Simulation summary

We ran DFT (LDA) on rhombohedral Y3AlN4 (No. 166) and found that its elastic stiffness c33 is 378.8 GPa and its elastic stiffness c44 is 120.0 GPa.

When wurtzite gallium(III) antimonide (No. 186) is calculated with DFT-r2SCAN, the elastic stiffness c33 is 123.3 GPa, the elastic stiffness c44 is 27.79 GPa, the polycrystalline Poisson's ratio ν (Hill average) is 0.245, the calculated Vickers hardness (empirical relation) is 4.994 GPa, the longitudinal sound velocity v_l (polycrystalline) is 4.213 km s⁻¹ and the polycrystalline shear wave velocity is 2.448 km s⁻¹. Measurements on GaSb (F-43m) find a longitudinal speed of sound of 4.26 km/s (298 K) and a transverse speed of sound of 2.52 km/s. Measurements on GaSb (sphalerite, F-43m) find a Poisson's ratio of 0.3 and a Knoop hardness of 4.48 GPa (varies by 0.27 GPa with indenter orientation).

When hexagonal Ca6GaN5 (No. 193) (at the lattice parameters of Sr6GaN5) is calculated with DFT-PBE, the elastic stiffness c33 is 109.3 GPa, the elastic stiffness c44 is 0.49 GPa and the polycrystalline Poisson's ratio ν (Hill average) is 0.294.

We ran DFT (LDA) on rutile hafnium dioxide (No. 136) and found that its elastic stiffness c33 is 508.9 GPa, its elastic stiffness c44 is 108.4 GPa and its polycrystalline Poisson's ratio ν (Hill average) is 0.307. Experimentally, HfO2 (phase not stated) has a Poisson's ratio of 0.25 (bulk value).